With GGA-PBEsol, we obtain for a Se-on-Te substitution in Y$_4$As$_3$Te in Pmmm, no. 47 (1 in 4) a substitution energy of -1.12 eV. With r²SCAN, we obtain for a neutral Si vacancy (site 2 of 5) in Mo4Ge3Si5 in P4mm (48-atom cell) a mean outward shift of the defect site's first shell of neighbours of -0.019 Å and a largest shift of a host atom of 0.164 Å. Calculations on a P-on-Te substitution (site 1 of 2) in Sn$_5$Te$_6$ in C2/m, no. 12 (1 in 18) with GGA-PBEsol yield a density of states within about 0.4 eV of the Fermi level of 0.487 states/eV per atom. With rVV10, we obtain for a Cu-on-Se substitution (site 1 of 2) in beta-selenium dioxide (1 in 16) (remark: doubtful: the cell's symmetry or starting geometry may have kept it from a lower structure) a net spin moment of the cell of 3 μB and a largest spin moment on one atom of 0.960 μB. Calculations on a Sc-on-Ti substitution (next to 4 Bi and 8 Ti) in Ti$_7$Bi in I4/mmm, no. 139 (1 in 28) with GGA-PBEsol (remark: doubtful: it relaxed to a cell whose proportions differ from the given one's by over 8%) yield a density of states within about 0.4 eV of the Fermi level of 1.324 states/eV per atom. Calculations on the neutral W vacancy (next to 3 Ti and 11 W) in TiW$_6$ in R$\bar{3}$m, no. 166 (28-atom cell) with GGA-PBEsol yield a density of states within about 0.4 eV of the Fermi level of 0.625 states/eV per atom. With GGA-PBEsol, we obtain for the (100) surface plane of Ba$_2$SnBi$_2$ in P4/mbm, no. 127 (8.4 Å film) (remark: doubtful: the reference from which the result counts may be unsound) a surface energy of 0.48 J/m². With LDA, we obtain for the neutral Y vacancy in Mg$_3$Y$_3$CuGe$_2$ in P$\bar{6}$2m, no. 189 (27-atom cell) a density of states within about 0.4 eV of the Fermi level of 0.384 states/eV per atom. Calculations on Ca$_2$PdPtIn$_{12}$ in I4/mmm, no. 139 with PET-OMat-S (machine-learned potential) yield a shear modulus (Hill average) of 15.28 GPa, a Young's modulus (Hill average) of 41.07 GPa, a highest zone-centre vibration of the computed cell of 179.4 cm⁻¹, an energy of mixing from CaPdIn6 and CaPtIn6 in the P4/mmm structure of 1.449 meV/atom, a Poisson's ratio (Hill average) of 0.344 and a longitudinal speed of sound in a polycrystal of 3.041 km/s. With SCAN, we obtain for the (001) surface plane of Al$_2$GeO$_5$ in Cmcm, no. 63 (14.2 Å film) an electron affinity of 4.31 eV. With GGA-PBEsol, we obtain for Hf2CoCuGe2 in P3m1 a density of states within about 0.2 eV of the Fermi level of 0.244 states/eV per atom, a shear modulus (Hill average) of 90.91 GPa, a Young's modulus (Hill average) of 229.3 GPa, an elastic constant C11 of 290.7 GPa, an elastic constant C12 of 125.3 GPa and an elastic constant C13 of 96.01 GPa. With HSE, we obtain for a Hf-on-Ac substitution in Na$_2$AcBiSe$_4$ in P2/m, no. 10 (1 in 4) (remark: doubtful: it includes the strain energy of another functional's geometry) a substitution energy of 2.43 eV.